Simulation summary

- W (110), bare, N,N-dimethylaniline adsorbed, 1.13 nm² cell: r2SCAN+rVV10 d_min(C_molecule–W_surface) 2.19 Å, d_min(N_molecule–W_surface) 2.33 Å, maximum N-C bond elongation upon adsorption 6 %, Bader charge of the adsorbate -1.16 e